{"compound": "Al₆Re", "space_group": "Cmcm", "system": "Al excess of 0.2 at.%", "method": "RPBE + dilute-defect thermodynamics", "remark": "the same calculation in r2SCAN missed its lab check on diffusion in compounds; a lower path may exist; may not be converged with the cell's size", "Q_eff (E_f + E_m) for diffusion via Re vacancies, ∥ a, 300 °C [eV]": 4.00}